Calculated properties

Compound  Space group  Case  Functional  Remark  Result
m-hafnium oxide  -  Al-S pair (AlHf–SO), charge 0, spin 1/2, on the O site with 3 Hf at a mean 2.08 Å, about C1 symmetry, nucleus: S with 1 Al at 2.25 Å, 1 O at 2.28 Å and 3 Hf at 2.56 to 3.02 Å, part of the defect and with the most spin  HSE06  this charge is never the stable one; the isotropic part lacks core polarization  principal ³³S hyperfine value (smallest in size) 6.31 MHz; principal ³³S hyperfine value (middle in size) 6.51 MHz; principal ³³S hyperfine value (largest in size) 151 MHz
antipolar orthorhombic (Pbca) ZrO2 with Mg on 3.12% of the cation sites, compensating vacancies on 1.56% of the O sites and uncompensated vacancies on 1.56% of the O sites  -  stress-free, one quasi-random Zr31MgO62 cell  r2SCAN  not checked against measurements  energy relative to the polar Pca21 phase -5.9 meV per formula unit
(101) surface of α-cristobalite SiO<sub>2</sub> with 4.9 Q³ silanols/nm²  -  band of the O-H stretch of weakly hydrogen-bonded OH bonded to Si (the lower in wavenumber of 2 such; one mode per cell) at the reacting site after the step O-SiMe3* + [AlMe2(OiPr)]2 → O-Al2Me3(OiPr)2* + SiMe4 (earlier: SiMe3(NMe2) binds at O-H and loses NMe2 as HNMe2), simulation cell of 1.6 nm²  rev-vdW-DF2  the product may have lower forms  mean length of the stretching bonds 0.977 Å
InGaZnO4  P2/m  Zn on Ga's site next to a vacancy of O, Ga and Zn ordered in rows, charge 0, spin 1/2, on the O site with 2 Ga and 2 Zn at a mean 1.99 Å, about Cs symmetry, nucleus: Zn with 4 O at 1.97 to 2.12 Å, part of the defect, 3.35 Å from the atom with the most spin  PBEsol on HSE06 geometries  this charge is never the stable one; the isotropic part lacks core polarization  isotropic ⁶⁷Zn hyperfine coupling a 55.2 MHz; axial ⁶⁷Zn hyperfine coupling b (A∥ = a + 2b) 2.97 MHz
SiO<sub>2</sub> cluster model Si(OH)F<sub>2</sub>-OSiH<sub>3</sub> in the intermediate state of its Si–O bond-breaking reaction with OH⁻ in water  -  1 further explicit water, etchant at 1 mol/L, associative path; at this point: adduct  ωB97M-V/SMD//B3LYP-D4  -  Si-O Wiberg bond order (bond to the leaving group) 0.66; intrinsic atomic orbital charge on the central Si 1.95 e; intrinsic atomic orbital charge on the leaving O -1.03 e
Li solute at the Σ3 (111)[1-10] STGB in fcc Cu  -  on an Cu site in the boundary plane, one solute per 0.66 nm²  r2SCAN  this method missed its lab check  segregation energy from a substitutional site in bulk Cu (negative if bound) -0.01 eV
BaZrO<sub>3</sub> in the perovskite structure with 1 Na and 1 F substituting for Ba and O, respectively, per 8 f.u.  -  lowest-energy arrangement found, fully relaxed cell, space group Amm2, pseudocubic a ≤ b ≤ c  PBEsol on r2SCAN+rVV10 geometries  not checked against measurements  mean Born effective charge of Zr along a 6.13 e; mean Born effective charge of Zr along b 6.13 e; mean Born effective charge of Zr along c 5.79 e; mean Born effective charge of O along a -2.95 e; mean Born effective charge of O along b -2.95 e; mean Born effective charge of O along c -2.80 e
gaseous Ni(C2H4)  -  name: (ethylene)nickel  binary-encounter-Bethe (BEB) theory on Hartree-Fock orbitals with an ωB97M-V threshold  not checked against measurements; its ionization threshold is unsure  electron-impact ionization rate coefficient (Maxwellian electrons, kT = 2 eV) 8.5e-16 m³/s; electron-impact ionization rate coefficient (Maxwellian electrons, kT = 3 eV) 4e-15 m³/s; electron-impact ionization rate coefficient (Maxwellian electrons, kT = 5 eV) 1.8e-14 m³/s; electron-impact ionization rate coefficient (Maxwellian electrons, kT = 10 eV) 7.1e-14 m³/s
a Si vacancy near the interface of SiO2 on Si(111)  -  4.7 Å into the Si from interface 2, at a site bonded to 4 Si, Fermi level at the VBM of Si, against Si  HSE06  one site in one model; not checked against measurements  formation energy (charge +1) 3.70 eV; formation energy (charge 0) 3.60 eV; formation energy (charge -1) 4.45 eV; formation energy (charge -2) 5.78 eV
amorphous multicomponent oxide with In, Ga and Zn cations in a mole ratio of 1:2:1  -  O atom (bonded to 1 In, 1 Ga and 1 Zn; 3.05 Å from the defect) at an O vacancy (charge +2; the missing O was bonded to 1 In and 2 Ga; nearest metals Ga at 2.0 Å, In at 2.4 Å, Ga at 3.0 Å, Ga at 3.1 Å and Ga at 3.2 Å)  r2SCAN  not checked against measurements; a learned potential made the glass; without the cell's charged background, about 0.2 eV higher per unit of positive charge; with the core hole its sign may differ  initial-state O 1s binding-energy shift (relative to its element's mean in the defect-free film) 0.11 eV; initial-state O 1s binding-energy shift (relative to the same atom without the defect) 0.21 eV
clean m-ZrO<sub>2</sub>(-111)  -  reaction Zr(OiPr)* + iPrOH(g) → Zr(OiPr)2* + H* (on O) at a top Zr atom (originally bonded to 6 O), cell area 1.33 nm²  rev-vdW-DF2//r2SCAN+rVV10  not checked against measurements  reaction energy of the ligand's uptake -1.41 eV
β-Ga2O3  C2/m  Sn on Ga's site next to Zn on Ga's site, charge 0, on the Ga site with 6 O at 1.94 to 2.07 Å, atom: O with 1 Ga at 1.83 Å, 1 Sn at 1.99 Å and 1 Zn at 2.06 Å, 2.0 Å from the defect  r2SCAN  -  Bader charge of O (ground state) -1.29 e; change in the Bader charge of O (from the perfect crystal) 0.01 e